{"compound": "Pb3ZnSn2Te6", "space_group": "Amm2", "system": "keeping the Pb3CdSn2Te6 lattice", "method": "HSE06", "remark": "doubtful", "calculated band gap Eg [eV]": 0.40}
{"compound": "Zr3TiP2S4", "space_group": "Pm", "method": "HSE06+D3(BJ)", "calculated band gap Eg [eV]": 0.00}
{"compound": "Ba3SrCa2F6", "space_group": "C2/m", "method": "WC", "calculated band gap Eg [eV]": 0.00}
{"compound": "AsSeBr", "space_group": "P3m1", "method": "HSE06+D3(BJ)", "calculated band gap Eg [eV]": 1.51}
{"compound": "KCsS", "space_group": "P63/mmc", "method": "DD-r2SCANH", "calculated band gap Eg [eV]": 3.44}
{"compound": "CaZn3O4", "space_group": "Amm2", "method": "M08-SO", "calculated band gap Eg [eV]": 5.30}
{"compound": "VRu2", "space_group": "Immm", "method": "LDA", "calculated band gap Eg [eV]": 0.00}
{"compound": "Ga8TeSe7", "space_group": "P3m1", "system": "uniaxially strained by +1.5% along [11-20]", "method": "LDA", "calculated band gap Eg [eV]": 0.37}
{"compound": "SrPbCu2O2Se2", "space_group": "P3m1", "method": "HSE06", "calculated band gap Eg [eV]": 0.00}
{"compound": "PbGeTe4", "space_group": "I422", "method": "HSE06", "calculated band gap Eg [eV]": 0.00}
{"compound": "KBeAs", "space_group": "P-6m2", "method": "HLE16", "calculated band gap Eg [eV]": 2.08}
{"compound": "In7P6Sb", "space_group": "R3m", "method": "HSE06", "calculated band gap Eg [eV]": 0.00}